Calculated properties

r2SCAN meta-GGA run on Gd1 Ge2 Ru2(101) surface in I4/mmm, Ge termination above Ru finished: magnetic moment within the atomic spheres of the uppermost Gd atoms = 7.08 μ_B